Calculated properties

BaCaAg₂Zn₂ (P3̄m1) was studied in DFT-r2SCAN, where its barium 5p occupation number per atom equals 6.0, its band center ε_5p − E_F of occupied Ba states equals -14.17 eV, its silver 4d occupation number per atom equals 9.9, its band center ε_4d − E_F of occupied Ag states equals -5.08 eV, its zinc 3d occupation number per atom equals 10 and its band center ε_3d − E_F of occupied Zn states equals -7.46 eV.

Within DFT-r2SCAN, BaAg₄Sn₆ (P6̄m2) is found to have a tin 5p occupation number per atom of 2.7 and a band center ε_5p − E_F of occupied Sn states of -3.21 eV.

La₃Pt₁₃B₂ (P6/mmm) was studied in DFT-r2SCAN, where its boron 2p occupation number per atom equals 2.5 and its band center ε_2p − E_F of occupied B states equals -5.24 eV.

Rb₄CaU₃O₁₂ (Im3̄m) was studied in DFT-r2SCAN, where its rubidium 4p occupation number per atom equals 5.9, its Rb 4p-band center vs. VBM (occupied states) equals -8.86 eV, its uranium 6d occupation number per atom equals 1.8, its U 6d-band center vs. VBM (occupied states) equals -2.88 eV, its uranium 5f occupation number per atom equals 2.5 and its U 5f-band center vs. VBM (occupied states) equals -1.71 eV.

Ta4Ni3S16 (C2/m) was studied in r2SCAN+rVV10, where its nickel 3d occupation number per atom equals 8.5, its band center ε_3d − E_F of occupied Ni states equals -3.01 eV, its tantalum 5d occupation number per atom equals 3.7, its sulfur 3p occupation number per atom equals 4.4 and its band center ε_3p − E_F of occupied S states equals -3.62 eV.

KAsBrF₃ (P1̄) was studied in DFT-r2SCAN, where its bromine 4p occupation number per atom equals 5.6, its Br 4p-band center vs. VBM (occupied states) equals -0.67 eV, its fluorine 2p occupation number per atom equals 5.6 and its F 2p-band center vs. VBM (occupied states) equals -4.71 eV.

BaPdAuGa₂ (P4/nmm) was studied in DFT-r2SCAN, where its barium 5p occupation number per atom equals 5.9, its band center ε_5p − E_F of occupied Ba states equals -13.47 eV, its palladium 4d occupation number per atom equals 9.4, its band center ε_4d − E_F of occupied Pd states equals -3.22 eV, its gold 5d occupation number per atom equals 9.6 and its band center ε_5d − E_F of occupied Au states equals -4.86 eV.

Ba3Au2Bi4 (C2/m) was studied in r2SCAN+rVV10, where its barium 5p occupation number per atom equals 6.0, its band center ε_5p − E_F of occupied Ba states equals -14.16 eV, its gold 5d occupation number per atom equals 9.8, its band center ε_5d − E_F of occupied Au states equals -4.73 eV, its bismuth 6s occupation number per atom equals 1.8 and its band center ε_6s − E_F of occupied Bi states equals -11.08 eV.

Within DFT-r2SCAN, BaRh₅Sb₂ (Immm) is found to have a barium 5p occupation number per atom of 5.9, a band center ε_5p − E_F of occupied Ba states of -13.12 eV, a rhodium 4d occupation number per atom of 8.5, a band center ε_4d − E_F of occupied Rh states of -2.14 eV, an antimony 5s occupation number per atom of 1.5 and a band center ε_5s − E_F of occupied Sb states of -10.33 eV.

YNb2O5N (P1) was studied in DFT-r2SCAN, where its nitrogen 2p occupation number per atom equals 4.0 and its N 2p-band center vs. VBM (occupied states) equals -1.39 eV.

Zr₆IrAu (I4/mmm) was studied in DFT-r2SCAN, where its zirconium 4d occupation number per atom equals 3.1, its band center ε_4d − E_F of occupied Zr states equals -1.63 eV, its iridium 5d occupation number per atom equals 8.0, its band center ε_5d − E_F of occupied Ir states equals -3.07 eV, its gold 5d occupation number per atom equals 9.5 and its band center ε_5d − E_F of occupied Au states equals -5.70 eV.

Sc₆In₂BO (Fm3̄m) was studied in DFT-r2SCAN, where its scandium 3d occupation number per atom equals 1.8, its band center ε_3d − E_F of occupied Sc states equals -1.92 eV, its indium 5s occupation number per atom equals 1.2, its band center ε_5s − E_F of occupied In states equals -5.93 eV, its indium 5p occupation number per atom equals 2.9 and its band center ε_5p − E_F of occupied In states equals -1.90 eV.

Within DFT-r2SCAN, Hf₄CuSnC₂ (P6̄m2) is found to have a tin 5p occupation number per atom of 2.8, a band center ε_5p − E_F of occupied Sn states of -3.38 eV, a carbon 2p occupation number per atom of 3.3 and a band center ε_2p − E_F of occupied C states of -3.68 eV.

Within DFT-r2SCAN, tetragonal diiron boride is found to have an iron 3d occupation number per atom of 6.7, a band center ε_3d − E_F of occupied Fe states of -2.95 eV, a boron 2p occupation number per atom of 2.8 and a band center ε_2p − E_F of occupied B states of -5.07 eV.

Ca2Pd3GeSi4 (P-4m2) was studied in DFT-r2SCAN, where its palladium 4d occupation number per atom equals 9.3, its band center ε_4d − E_F of occupied Pd states equals -4.19 eV, its germanium 4s occupation number per atom equals 1.4, its band center ε_4s − E_F of occupied Ge states equals -9.24 eV, its germanium 4p occupation number per atom equals 2.9 and its band center ε_4p − E_F of occupied Ge states equals -4.65 eV.

ScMg₂Au₄Al (R3̄m) was studied in DFT-r2SCAN, where its scandium 3d occupation number per atom equals 2.0, its band center ε_3d − E_F of occupied Sc states equals -2.53 eV, its gold 5d occupation number per atom equals 9.7, its band center ε_5d − E_F of occupied Au states equals -5.29 eV, its aluminum 3p occupation number per atom equals 2.8 and its band center ε_3p − E_F of occupied Al states equals -4.08 eV.